PbSn2SSe2 [I4/mmm], neutral S vacancy, 30-atom cell, from the pure elements by r²SCAN → formation energy 2.47 eV
HfMgSc14 [No. 123], neutral Sc-site vacancy (VSc) (site 5 of 5), vs. pure elements, 32 atoms/cell by r²SCAN → formation energy 1.96 eV
Cd4S3Te [No. 6], neutral Cd-site vacancy (VCd) (site 2 of 4), vs. pure elements, 32 atoms/cell by r²SCAN → formation energy 3.97 eV
HfN5NbZr3 [No. 160], neutral Zr-site vacancy (VZr) (site 1 of 3), vs. pure elements, 30 atoms/cell by BEEF-vdW (remark: doubtful: it includes the strain energy of another functional's geometry) → formation energy 2.03 eV
GaPt4Sn [No. 123], neutral Sn-site vacancy (VSn), vs. pure elements, 24 atoms/cell by HSE (remark: doubtful: it includes the strain energy of another functional's geometry) → formation energy 4.22 eV
Ni8SbSn2 [No. 71], neutral Sn-site vacancy (VSn), vs. pure elements, 33 atoms/cell by PET-OMat-S (machine-learned potential) → formation energy 3.14 eV
Cr2N5Zr3 [No. 12], neutral Zr-site vacancy (VZr) (site 2 of 2), vs. pure elements, 30 atoms/cell by r²SCAN+rVV10 → formation energy 2.37 eV
CdMgO6Sn4 [No. 8], neutral O-site vacancy (VO) (next to 1 Cd, 1 Mg and 2 Sn), vs. pure elements, 36 atoms/cell by r²SCAN+D3(BJ) → formation energy 4.31 eV